Computed values

At the SevenNet-l3i5 (machine-learned potential) level, the (010) face of orthorhombic titanium monosilicide in Cmmm (8.4 Å film) shows an E$_{surf}$ of 1.23 J m⁻².
At the r²SCAN level, the (11-20) face of rhombohedral TiTaSi$_{2}$ (titanium tantalum silicide) in R-3m (5.4 Å film) (remark: doubtful: it includes the strain energy of another functional's geometry) shows an E$_{surf}$ of 1.98 J m⁻².